Simulation summary

Zr3Cu4Ge2 (zirconium copper germanide) (space group P-62m, no. 189) by r2SCAN => field gradient Vzz (Zr) -3.05 ×10²¹ V/m², field gradient's asymmetry (Zr) 0.12, quadrupole coupling size (Zr) 13.0 MHz, highest NQR line (Zr) 3.88 MHz, field gradient Vzz (Ge) -5.14 ×10²¹ V/m², field gradient's asymmetry (Ge) 0.00
Sr2Pb7O16 (strontium lead oxide) (space group R-3, no. 148) by r2SCAN => field gradient Vzz (Sr) -2.42 ×10²¹ V/m², field gradient's asymmetry (Sr) 0.00, quadrupole coupling size (Sr) 17.8 MHz, highest NQR line (Sr) 2.97 MHz
Sr2MgIn3 (space group Fmmm) by r2SCAN => field gradient Vzz (Mg) 2.42 ×10²¹ V/m², field gradient's asymmetry (Mg) 0.04, quadrupole coupling size (Mg) 11.6 MHz, highest NQR line (Mg) 3.49 MHz
TlPa2Cl8 (space group P-1) by r2SCAN+rVV10 => field gradient Vzz (Tl) -5.24 ×10²¹ V/m², field gradient's asymmetry (Tl) 0.41